First-principles data

TASK run on Ge dangling bond backed by two Si and one Ge near the interface of SiO2 on relaxed Si0.5Ge0.5(001), 0.5 Å into the Si0.5Ge0.5 from interface 2 (remark: one site in one model; one charge is only metastable; the same calculation in HSE06 failed its lab check on Si and SiC) finished: +1/0 CTL relative to the Si0.5Ge0.5 VBM = -0.88 eV, 0/-1 CTL relative to the Si0.5Ge0.5 VBM = -0.04 eV
HISS run on a Si vacancy near the interface of pseudomorphic Si0.5Ge0.5 on Si(001), 4.9 Å into the Si0.5Ge0.5 from interface 1, at a site bonded to 2 Ge + 2 Si (remark: one site in one model; the same calculation in HSE06 missed its lab check) finished: 0/-1 CTL relative to the Si0.5Ge0.5 VBM = 0.52 eV, -1/-2 CTL relative to the Si0.5Ge0.5 VBM = 0.85 eV